We ran rev-vdW-DF2 on NiAuAgSb (P3m1, no. 156) and found that its DOS within ~0.2 eV of E$_{F}$ is 0.413 states/eV per atom and its Fermi velocity averaged over the Fermi surface is 6.596 10⁵ m/s.